DFT results

* stannite Cu2HgSnTe4, Bi_Hg center, 1 out of 4: HSE (remark: doubtful: it includes the strain energy of another functional's geometry) energy of substitution 1.4 eV
* As3 Te1 Y4 (P6_3/mmc), I_Te center, 1 out of 6: r²SCAN energy of substitution 1.1 eV
* dittmarite-type KH2CoPO5, Ge_P center, 1 out of 4: r²SCAN (remark: doubtful) energy of substitution 3.9 eV
* pyrochlore indium disilicate, Cr_Si center, 1 out of 8: r2SCAN+rVV10 energy of substitution 2.7 eV
* Ca1 Hf1 La2 O6 (R3), Bi_Hf center, 1 out of 4: GGA-PBEsol (remark: doubtful: two programs disagree under PBEsol) energy of substitution 8.1 eV
* Sc2GaAlN4 (P2/m), In substituting for Al, 1 in 4: HSE energy of substitution 3.5 eV
* hafnium triselenide (HfSe3) (P2_1/m), La_Hf center, 1 out of 8: r2SCAN+D3(BJ)+SOC (remark: doubtful: it includes the strain energy of another functional's geometry) energy of substitution -0.3 eV
* Bi2 O9 Si3 (P6_3/m), Re_Si center, 1 out of 6: HSE (remark: doubtful: two programs disagree under PBEsol) energy of substitution 7.0 eV
* lithium indium selenide (LiInSe2) (I4_1/amd), Sb_Se center, 1 out of 16: r²SCAN energy of substitution 2.4 eV
* face-centered cubic platinum, Pb_Pt center, 1 out of 27: PET-OMAD-S (machine-learned potential) energy of substitution 0.1 eV
* 1T-SiTe2 (P-3m1), Cl substituting for Te, 1 in 18: DFT-LDA (remark: doubtful: it includes the strain energy of another functional's geometry) energy of substitution -1.6 eV
* Pb7 S2 Te5 (P-1), In_Pb center (next to 3 S and 3 Te), 1 out of 14: r²SCAN energy of substitution 0.6 eV
* delta-AuSn, Si_Au center, 1 out of 16: PET-OMat-S (machine-learned potential) energy of substitution 1.2 eV
* Cd1 Se6 Zn5 (Cm), P_Se center (site 1 of 6), 1 out of 18: r2SCAN+D3(BJ) energy of substitution 2.1 eV
* Ag2CdSiS4 (Pmn21), O substituting for S (site 1 of 3), 1 in 16: r²SCAN energy of substitution -1.6 eV
* Chevrel phase CeMo6S8, Cr_Mo center, 1 out of 12: DFT-LDA energy of substitution 0.3 eV
* Au2 Ca1 In1 (P6_3/mmc), Zn_In center, 1 out of 8: r²SCAN energy of substitution 0.3 eV
* Cr2 W1 (Fd-3m), Ni_Cr center, 1 out of 16: BLYP (remark: doubtful: it includes the strain energy of another functional's geometry) energy of substitution -0.1 eV
* Hf10 In3 Sb3 (P-62m), Ga_In center, 1 out of 6: SCAN+rVV10 (remark: doubtful: it includes the strain energy of another functional's geometry) energy of substitution -0.7 eV
* L10 AuCu (P4/mmm), Sb substituting for Au, 1 in 16: r²SCAN energy of substitution 0.6 eV
* As1 Ga4 In2 P5 (P3m1), Cd_Ga center (site 2 of 4), 1 out of 16: r²SCAN energy of substitution 1.3 eV
* As2 In7 P5 (I-4m2), Mg_In center (site 2 of 4), 1 out of 14: PET-OMAD-S (machine-learned potential) energy of substitution 0.0 eV
* Cd3 In1 O6 Sc1 (R3m), Na_Cd center (site 2 of 3), 1 out of 12: HSE (remark: doubtful: a missing or small moment may come from starting with too little spin, or none) energy of substitution 1.6 eV
* B11 TiAg, Au_Ti center, 1 out of 16: vdW-DF-cx (remark: doubtful: it includes the strain energy of another functional's geometry) energy of substitution 0.2 eV